Within one-shot HSE06 on r2SCAN+rVV10 orbitals and geometries, an unsupported (1̄01) nanosheet comprising 8 cationic layers of m-Hf₀.₅Zr₀.₅O₂ (P21/c) (Hf and Zr in alternate planes, with 3 HF taken up on each face per 35 Å² cell) (remark: not checked against measurements) is found to have a surface energy (mean of both faces, relative to the crystal and free HF at 0 K) of -0.91 J/m2, an energy relative to the bulk monoclinic (P21/c) phase and free HF at 0 K of -247.3 meV per cation and an energy change from the bare film (per HF taken up, negative if favorable) of -1.690 eV.